Formula  Symmetry  Method  Result
Re₄Fe₂CoNi₃  P4mm  DFT (PBEsol)  calculated density 14.89 g/cc; avg. NN distance r_NN 2.493 Å; lattice constant a 3.047 Å; c-axis lattice parameter 13.11 Å; mean distance d_avg of the 14 nearest atoms from the Co site 2.642 Å
GeSn₃  Pmmn  r2SCAN meta-GGA  calculated density 5.564 g/cc; avg. NN distance r_NN 2.664 Å; lattice constant a 4.483 Å; unit-cell parameter b 8.978 Å; c-axis lattice parameter 6.358 Å; mean distance d_avg of the 4 nearest atoms from the Sn site 2.776 Å
Sn7Si  Cm  r2SCAN meta-GGA  calculated density 5.380 g/cc; avg. NN distance r_NN 2.728 Å; lattice constant a 16.86 Å; unit-cell parameter b 4.525 Å; c-axis lattice parameter 7.848 Å; conventional unit cell angle β 117.6 deg
Cu₄S  P4̄2₁c  DFT (PBEsol)  calculated density 7.311 g/cc; avg. NN distance r_NN 2.257 Å; lattice constant a 4.609 Å; c-axis lattice parameter 6.122 Å; mean distance d_avg of the 2 nearest atoms from the Cu site 2.336 Å